| Crystal | Space group | Theory | Bulk modulus [GPa] |
|---|---|---|---|
| Pb₂HF₁₀P | P1̄, triclinic | r²SCAN+rVV10 | 44 |
| Cr₂PbRb₂O₈ | R3̄m, rhombohedral | r²SCAN | 43 |
| Au₂PtPd | R3m, rhombohedral | r²SCAN | 189 |
| AuNiO₂ | R3̄m, rhombohedral | r²SCAN+U | 170 |